a-TiO2 with a surface OH coverage of 4.1 per nm², reaction O-H* + Ru(EtCp)(NC4H4) → O-Ru(EtCp)* + pyrrole (Ru(EtCp)(NC4H4) = (ethylcyclopentadienyl)(pyrrolyl)ruthenium), surface cell area 1.46 nm², p = 10 Pa by transition-state theory on rev-vdW-DF2//r2SCAN+rVV10 (remark: not checked against measurements; one patch of a glass that a learned potential made) => log10 of the first-order rate constant for desorption of the gaseous product in s⁻¹ at 250 °C 10.3
a-SiO2 with a surface OH coverage of 4.1 per nm², reaction O-H* + Ru(EtCp)2 → O-Ru(EtCp)* + EtCpH (Ru(EtCp)2 = bis(ethylcyclopentadienyl)ruthenium) at a full inhibitor layer of 1,3-dimethylimidazol-2-ylidene (bound by IMe + H* → C5H9N2*; 0.7 per nm²), surface cell area 1.45 nm², p = 10 Pa by transition-state theory on rev-vdW-DF2//r2SCAN+rVV10 (remark: not checked against measurements; one patch of a glass that a learned potential made; the slab has a lower form; with estimated vibrations) => log10 of the first-order rate constant for desorption of the gaseous product in s⁻¹ at 250 °C 4.7
disordered RuO2 layer on Ru(0001), with 3.8 OH per nm² (a model of ruthenium's native oxide), carrying the product of O-H* + MoO2Br2 → O-MoO2Br* + HBr, reaction MoO2Br* + H2 → MoHO2* + HBr, surface cell area 1.57 nm², p = 10 Pa by transition-state theory on r2SCAN+rVV10 (remark: not checked against measurements; one patch of a glass that a learned potential made) => log10 of the first-order rate constant for desorption of the gaseous product in s⁻¹ at 250 °C 12.1, log10 of the reaction probability per impingement at T = 250 °C -15.9
amorphous WO3 with 4.1 OH per nm² (a model of tungsten's native oxide), carrying the product of O-H* + Mo(NtBu)2(NMe2)2 → O-Mo(NtBu)2(NMe2)* + HNMe2, reaction Mo(NtBu)2(NMe2)* + H2 → MoH(NtBu)2* + HNMe2, 1.46 nm² cell, gas at 10 Pa by transition-state theory on r2SCAN+rVV10 (remark: not checked against measurements; one patch of a glass that a learned potential made; the precursor's own reaction is doubtful) => log10 of the first-order rate constant for desorption of the gaseous product in s⁻¹ at 250 °C 11.6, log10 of the reaction probability per impingement at T = 250 °C -15.2
amorphous HfO2 with 6.7 OH per nm², reaction C7H18NO3Si* + H* → C7H19NO3Si at a full inhibitor layer of (3-aminopropyl)triethoxysilane (bound by APTES + H* → SiC7H18NO2* + C2H6O; 1.7 per nm²), 1.19 nm² cell by transition-state theory on r2SCAN+rVV10 (remark: this method missed its lab check on layers' densities and losses; one patch of a glass that a learned potential made; the reference surface relaxed to a lower form) => log10 of the first-order rate constant for desorption of the gaseous product in s⁻¹ at 250 °C -4.4
Si0.5Ge0.5(100)-(2×1), with one H on each dimer atom, reaction Ge-H* + B2H6 → Ge-B2H5* + H2, 1.22 nm² cell, gas at 10 Pa by transition-state theory on HSE06-D3(BJ)//r2SCAN+rVV10 (remark: not checked against measurements; one random arrangement of the alloy; other bonds change too) => log10 of the first-order rate constant for desorption of the gaseous product in s⁻¹ at 250 °C 12.0
clean TiN(100), reaction [C4H9S]* + ZrCl4 → Cl* + [C4H9S]ZrCl3 at a full inhibitor layer of butanethiol (bound by BuSH → C4H9S* + ½ H2; 5.6 per nm²), surface cell area 1.78 nm², p = 10 Pa by transition-state theory on optB88-vdW//r2SCAN+rVV10 (remark: not checked against measurements; in the adsorbed product the ligand only bridges to the surface; other bonds change too; the reference layer relaxed to a lower form; with estimated vibrations) => log10 of the first-order rate constant for desorption of the gaseous product in s⁻¹ at 250 °C 10.4
OH-terminated wz-CoO(0001), 5.7 bridge-bonded OH per nm², a model for cobalt's native oxide, reaction Ru(tmm)(CO)3 → C7H5O3Ru* + H* (by C-H scission, and then H2O leaves to the gas; Ru(tmm)(CO)3 = tricarbonyl(trimethylenemethane)ruthenium) at a full inhibitor layer of (dimethylamino)trimethylsilane (bound by SiMe3(NMe2) + H* → SiC3H9* + C2H7N; 2.8 per nm²), less one molecule per cell,, surface cell area 1.40 nm², p = 10 Pa by transition-state theory on r2SCAN+rVV10 (remark: not checked against measurements; with estimated vibrations) => log10 of the first-order rate constant for desorption of the gaseous product in s⁻¹ at 250 °C 8.1, log10 of the reaction probability per impingement at T = 250 °C -9.7
pristine Pt(111), reaction C5H4N* + H2 → pyridine + H* at a full inhibitor layer of pyridine (bound by pyridine → C5H4N* + ½ H2; 4.2 per nm²), surface cell area 1.67 nm², p = 10 Pa by transition-state theory on r2SCAN+rVV10 (remark: this method missed its lab check on layers' densities and losses) => log10 of the first-order rate constant for desorption of the gaseous product in s⁻¹ at 250 °C 7.1, log10 of the reaction probability per impingement at T = 250 °C -5.7
product state of O-H* + MoO2(acac)2 → O-MoO2(acac)* + Hacac on a-Ta2O5 at 4.7 OH nm⁻², reaction MoO2(acac)* + H2 → MoHO2* + Hacac, surface cell area 1.27 nm², p = 10 Pa by transition-state theory on r2SCAN+rVV10 (remark: not checked against measurements; one patch of a glass that a learned potential made; the precursor's own reaction is doubtful; the reference surface relaxed to a lower form; the slab has a lower form) => log10 of the first-order rate constant for desorption of the gaseous product in s⁻¹ at 250 °C 4.3, log10 of the reaction probability per impingement at T = 250 °C -15.1
bare Ru(0001), reaction C6H15O3Si* → C6H14O3Si + H* at a full inhibitor layer of trimethoxy(propyl)silane (bound by Si(nPr)(OMe)3 → SiC6H15O3* + ½ H2; 1.9 per nm²), 1.57 nm² cell by transition-state theory on r2SCAN+rVV10 (remark: this method missed its lab check on layers' densities and losses) => log10 of the first-order rate constant for desorption of the gaseous product in s⁻¹ at 250 °C 1.1
amorphous MoO3 with 4.1 OH per nm² (a model of molybdenum's native oxide), carrying the product of O-H* + Ru(acac)3 → O-Ru(acac)2* + Hacac, reaction Ru(acac)2* + H2 → RuH(acac)* + Hacac, surface cell area 1.46 nm², p = 10 Pa by transition-state theory on r2SCAN+rVV10 (remark: not checked against measurements; one patch of a glass that a learned potential made; the precursor's own reaction is doubtful) => log10 of the first-order rate constant for desorption of the gaseous product in s⁻¹ at 250 °C 0.1, log10 of the reaction probability per impingement at T = 250 °C -17.7
Si(100)-(2×1), with one NH2 and one H on each dimer, and every NH2 on the same side of the row, reaction N-H* + Hf(NEtMe)4 → N-Hf(NEtMe)3* + HNEtMe (Hf(NEtMe)4 = tetrakis(ethylmethylamido)hafnium), 1.18 nm² cell, gas at 10 Pa by transition-state theory on ωB97M-V//r2SCAN+rVV10 (remark: not checked against measurements) => log10 of the first-order rate constant for desorption of the gaseous product in s⁻¹ at 250 °C 12.9
hydroxylated m-ZrO2(-111) with 4.5 bridging OH/nm², reaction [C4H10O3P]H* + Ru(EtCp)2 → [C4H10O3P]Ru(EtCp)* + EtCpH (Ru(EtCp)2 = bis(ethylcyclopentadienyl)ruthenium) at a full inhibitor layer of butylphosphonic acid (bound by BuPO3H2 + OH* → PC4H10O3* + H2O; 4.5 per nm²), less one molecule per cell,, surface cell area 1.33 nm², p = 10 Pa by transition-state theory on rev-vdW-DF2//r2SCAN+rVV10 (remark: not checked against measurements; the reference layer relaxed to a lower form; with estimated vibrations) => log10 of the first-order rate constant for desorption of the gaseous product in s⁻¹ at 250 °C 8.4
H/Ge(100)-(2×1) at one H per dimer atom, reaction Ge-H* + B2H6 → Ge-B2H5* + H2, surface cell area 1.28 nm², p = 10 Pa by transition-state theory on optB88-vdW//r2SCAN+rVV10 (remark: not checked against measurements; other bonds change too) => log10 of the first-order rate constant for desorption of the gaseous product in s⁻¹ at 250 °C 12.2
pristine Cu(111), reaction C2F3O2* + H2 → CF3COOH + H* at a full inhibitor layer of CF3COOH (bound by CF3COOH → C2O2F3* + ½ H2; 6.1 per nm²), surface cell area 1.48 nm², p = 10 Pa by transition-state theory on r2SCAN+rVV10 (remark: this method missed its lab check on layers' densities and losses) => log10 of the first-order rate constant for desorption of the gaseous product in s⁻¹ at 250 °C 11.1, log10 of the reaction probability per impingement at T = 250 °C -9.5
hydroxylated rutile SnO2(110), with 4.7 terminal OH and 4.7 bridging OH per nm², reaction O-H* + MoO2Cl2 → O-MoO2Cl* + HCl at a full inhibitor layer of (dimethylamino)trimethylsilane (bound by SiMe3(NMe2) + H* → SiC3H9* + C2H7N; 2.3 per nm²), less one molecule per cell,, 1.29 nm² cell, gas at 10 Pa by transition-state theory on r2SCAN+rVV10 (remark: not checked against measurements; sensitive to the slab's thickness; with estimated vibrations) => log10 of the first-order rate constant for desorption of the gaseous product in s⁻¹ at 400 °C 13.0, log10 of the reaction probability per impingement at T = 400 °C -2.0
pristine C54-TiSi2(001), reaction [C2H5O]* + MoCl5 → Cl* + [C2H5O]MoCl4 at a full inhibitor layer of ethanol (bound by EtOH → C2H5O* + H*; 5.1 per nm²), surface cell area 1.57 nm², p = 10 Pa by transition-state theory on optB88-vdW//r2SCAN+rVV10 (remark: not checked against measurements; the separated products may be too high; the slab has a lower form; with estimated vibrations) => log10 of the first-order rate constant for desorption of the gaseous product in s⁻¹ at 400 °C 12.5
amorphous Al2O3 with 7.2 OH per nm², reaction O-H* + MoO2Cl2 → O-MoO2Cl* + HCl at a full inhibitor layer of butylsilane (bound by SiH3(nBu) + H* → SiC4H11* + H2; 2.7 per nm²), 1.11 nm² cell, gas at 10 Pa by transition-state theory on r2SCAN+rVV10 (remark: not checked against measurements; one patch of a glass that a learned potential made; the slab has a lower form; with estimated vibrations) => log10 of the first-order rate constant for desorption of the gaseous product in s⁻¹ at 400 °C 12.6, log10 of the reaction probability per impingement at T = 400 °C -2.0
NH2/NH-terminated amorphous Si3N4 (4.3 NH2/nm², 4.3 NH/nm²), reaction NH2* + OctPO3H2 → C8H18O3P* + NH3 (OctPO3H2 = octylphosphonic acid), surface cell area 2.33 nm², p = 10 Pa by transition-state theory on ωB97M-V//r2SCAN+rVV10 (remark: not checked against measurements; its edge-sharing tetrahedra may be unusually reactive; one patch of a glass that a learned potential made; other bonds change too; the slab has a lower form) => log10 of the first-order rate constant for desorption of the gaseous product in s⁻¹ at 250 °C 11.0